amorphous oxide of In and Zn in the atomic ratio 1:2, Zn atom (bonded to 4 O; 3.81 Å from the defect) at interstitial H (charge -1; as a hydroxyl; nearest metals In at 2.5 Å, In at 2.6 Å, In at 2.8 Å, In at 2.9 Å and In at 3.3 Å) | HSE06 on r2SCAN geometries (remark: such values missed their lab check; a learned potential made the glass; metals trap two of the electrons, and in HSE06 such forms are almost never as stable as charge +1; includes a lasting rearrangement of the glass) | ⁶⁷Zn NQCC (C_Q): -23.3 MHz
a bilayer of SnSSe (Se-Sn-S from the bottom) on SnSSe (S-Sn-Se from the bottom) sliding from AbC AcB to AbC BaC stacking, sites lettered from the bottom, anions in capitals | DFT (LDA) (remark: not checked against measurements) | monolayer C11^2D: 72.2 N/m | monolayer C12^2D: 17.8 N/m